Computed values

[DFT (PBEsol)] tetragonal YLa2O4Cl in No. 123: volume = 17.7 Å³/atom
[TASK] SnTe2 in R-3m: computed energy gap = 0.00 eV
[BEEF-vdW] monoclinic indium aluminum nitride (In5AlN6) in No. 6: computed energy gap = 0.00 eV
[DFT (PBEsol)] Cs2CuNiCl6 in P-3m1 (remark: doubtful: the cell isn't fully relaxed): E_f = -1.22 eV/atom
[r2SCAN meta-GGA] BaAuZn2Ge in I4mm: volume = 22.0 Å³/atom
[HSE06 hybrid DFT] tetragonal barium platinum germanide (BaPtGe3) in No. 107: computed energy gap = 0.00 eV
[r2SCAN+D3(BJ)] C16H4Cl4N4 in P-1, +1% biaxial strain in the (001) plane, other dimensions held (remark: doubtful): m_e* = 3.73 m0
[rev-vdW-DF2] massicot (PbO), -1.6% uniaxial strain along [001]: directionally averaged hole effective mass (harmonic mean) = 2.381 m0, energy relative to the unstrained structure = 1.245 meV/atom, uniaxial tensile stress (negative in compression) = -1.258 GPa
[MACE-MPA-0 (machine-learned potential)] monoclinic Mo-Cr compound Mo5Cr in No. 12, +1% uniaxial strain along [010], other dimensions held: energy relative to the unstrained structure = 2.263 meV/atom, uniaxial tensile stress (negative in compression) = 4.751 GPa
[rev-vdW-DF2] trigonal PtSe2O6F2 in No. 147: mean density of states in a window of roughly ±0.4 eV centred on E_F = 0.473 states/eV per atom
[PET-OMat-S+D3(BJ) (machine-learned potential)] monoclinic rubidium aluminum sulfide (RbAlS2) in No. 15: bulk modulus B = 20 GPa
[r2SCAN meta-GGA] monoclinic SnPTe3 in No. 6, Pm order with 67% unlike pairs: volume = 31.4 Å³/atom
[r2SCAN+D3(BJ)] monoclinic Sn3SiS4Se4 in No. 10, +1.5% biaxial strain in the (100) plane, other dimensions held: m_e* = 0.38 m0
[r2SCAN-L] cubic cesium rubidium rhodium oxide (Cs2RbRhO6) in No. 225, -1% biaxial strain in the (001) plane: computed energy gap = 0.00 eV
[GW (G0W0@PBE)] monoclinic ordered Sn0.25Ge0.75O2 in No. 12, -2% uniaxial strain along [100]: computed minimum direct band gap = 3.269 eV
[PBE0] monoclinic C16H6N4O4 in No. 4, at 4.5 GPa: computed minimum direct band gap = 2.676 eV